DFT results

tetragonal BiOBr (P4/nmm)
functional: LDA
reciprocal of the direction-averaged inverse hole effective mass: 1.022 m0

ordered In0.5Ga0.5S0.75Se0.25 (#6)
functional: PBE+D3(BJ)
remark: doubtful
reciprocal of the direction-averaged inverse hole effective mass: 0.534 m0

ordered MoS1.5Te0.5, two-dimensional (2D) nanosheet, +1.5% equibiaxial in-plane strain
functional: PBE
reciprocal of the direction-averaged inverse hole effective mass: 2.784 m0

Ga3Al3P2As4 (#156), +3.38% shear deformation between [1-100] and [0001]
functional: GLLB-SC
reciprocal of the direction-averaged inverse hole effective mass: 0.241 m0

ordered Ge0.3125Si0.6875 (#6), (001)-plane biaxial strain: +1%, cell clamped out of plane
functional: GFN1-xTB (tight binding)
reciprocal of the direction-averaged inverse hole effective mass: 0.240 m0
ΔE vs. the undeformed cell: 2.683 meV per atom
average of the two in-plane principal stresses (tension taken as positive): 1.838 GPa

Cs2LiSbI6 (#225), under biaxial strain of +1.5% in the (001) plane
functional: LDA
reciprocal of the direction-averaged inverse hole effective mass: 0.702 m0
ΔE vs. the undeformed cell: 2.019 meV per atom
average of the two in-plane principal stresses (tension taken as positive): 0.542 GPa

ordered GaSe0.25S0.75 (#156), under biaxial strain of +0.5% in the (0001) plane
functional: PBE+D3(BJ)
reciprocal of the direction-averaged inverse hole effective mass: 0.350 m0
ΔE vs. the undeformed cell: 0.278 meV per atom
average of the two in-plane principal stresses (tension taken as positive): 0.616 GPa

NaCl-type KBr
functional: WC
reciprocal of the direction-averaged inverse hole effective mass: 1.293 m0

K2SeBr6 (#225), at 2 gigapascals
functional: PBE
remark: doubtful
reciprocal of the direction-averaged inverse hole effective mass: 0.945 m0

RuO4 (#15), [001] axis strained uniaxially by +1.6%
functional: r²SCAN+D3(BJ)
remark: doubtful
reciprocal of the direction-averaged inverse hole effective mass: 4.550 m0

Mg2ZrSnO6 (#123)
functional: r2SCAN
remark: doubtful
reciprocal of the direction-averaged inverse hole effective mass: 1.431 m0

spinel Ni2GeO4, under biaxial strain of +1.6% in the (001) plane
functional: PBE
reciprocal of the direction-averaged inverse hole effective mass: 1.549 m0
highest spin moment of any atom: 1.602 μ_B
experiment: unstrained Ni2GeO4 (cubic, Fd-3m): ordered moment 2.2 μB (for Ni, 4.2 K)